We ran WC on Al₂TeS in No. 123 and found that its volume per atom is 21.4 Å³/atom. We ran PBEsol on Cd₂Cu₅S₇ in No. 160 and found that its volume per atom is 18.8 Å³/atom.